First-principles data

1. GaN, ion: Cu, by: interstitial, directions: 1: a search for hops corrected in HSE06 (with a learned potential, which alone relaxed some or all structures) HSE06 migration barrier of interstitial Cu along the lowest-energy path 0.747 eV
2. Y4ZnSe3 [I4/mmm]: r2SCAN net spin moment 0.00 μB per atom
3. Al3Co4Ge [#47]: r2SCAN net spin moment 0.00 μB per atom
4. ZrSc3BN3 [#221]: r2SCAN heat of formation -1.52 eV atom⁻¹
5. Sr2Sc2Sn2O [I4/mmm]: r²SCAN+rVV10 degree of elongation of the equilibrium particle shape 1, degree of flatness of the equilibrium particle shape 2.06, area fraction of the dominant facet family in the Wulff shape 46 %, surface energy weighted by Wulff facet area fractions 0.81 J m⁻², energy of formation of a 5 nm nanocrystal -1.393 eV atom⁻¹, sphericity (Wulff construction) 0.84
6. BeCu2SiTe4 [#121]: HSE06 with spin-orbit coupling where it matters, at 300 K density of states effective mass of holes calculated with the HSE06 hybrid functional 0.28 mₑ
7. Ag2HgSiSe4 [I-4], (101) surface: r2SCAN surface energy σ 0.24 J m⁻²
8. NiCoZr [#74], (1 0 3) face: r2SCAN E_vac − E_F 4.13 eV
9. AlBi8Y7Ca8Se32 [#8]: HSEsol ρ 5.52 g cm⁻³
10. AgRhBaH6 [#216]: r2SCAN heat of formation -0.31 eV atom⁻¹
11. Sc8CoGd7O16 [#166]: r2SCAN (remark: the magnetic order is undecided) net spin moment 0.31 μB per atom
12. Ni6Sc3Ge2 [#229], (1 1 0) face: the study of adsorption in HSE06+D4 (starting from r²SCAN's structures) E_ads(H) from HSE06+D4 -1.53 eV
13. Fe2MgCu3O8 [#12]: r²SCAN+U G 69 GPa, Young's modulus 185 GPa
14. Y3Ga [Pm-3m]: r2SCAN heat of formation -0.25 eV atom⁻¹
15. CdGaAlTe4 [I-4]: HSE06+D3 heat of formation -0.47 eV atom⁻¹
16. MgLu2S4 thiospinel: DD-r²SCANH with spin-orbit coupling offset of the lowest direct gap above the band gap computed with DD-r²SCANH 0.00 eV
17. MgO [F-43m]: QSGW QSGW direct band gap 8.44 eV; vs lab value: MgO (rock salt, Fm-3m): band gap 7.7 eV
18. Nb2B3 [#63], isolated Zr solute atom: r2SCAN solution energy of Zr -2.07 eV, Zr dissolution enthalpy under solute-saturated conditions 0.17 eV, Zr solute misfit volume ΔV 2.9 Å^3
19. Ti3Pd2 [P4/mmm]: r2SCAN G 56 GPa, Young's modulus 149 GPa
20. RhTiSi [#62], (1 0 2) face: r2SCAN surface energy σ 2.42 J m⁻²
21. NaZr5Te10 [P-1], (01-1) surface, another cut: r²SCAN+rVV10 surface energy σ 0.21 J m⁻²
22. monoclinic GeAs, scheme: MBD-FI, parts: layers: HSE06+TS (on r²SCAN+D4's structures) HSE06 exfoliation energy E_exf with TS dispersion correction 23.5 meV/Å²
23. GeSi29N40 [#6]: HSE06 calculated E_g^SOC 5.71 eV
24. Nb2LaO6 [#12]: r2SCAN ρ 5.45 g cm⁻³, decomposition energy (negative if stable) 70 meV/atom, energy of cohesion 6.90 eV atom⁻¹, total density of states (TDOS) at E_F 0.08 per eV per atom